rutile-type ruthenium(IV) oxide, (100) face, thickness t = 6.7 Å by DFT (PBEsol) -> workfunction 5.67 eV [measured: RuO2 (tetragonal, P42/mnm): work function 5.2 eV]
Ti2HfCN2 in Imm2, neutral N vacancy (V(N)) (site 1 of 2), pure-element reservoirs, 30-atom supercell by DFT (PBEsol) -> E_form 2.78 eV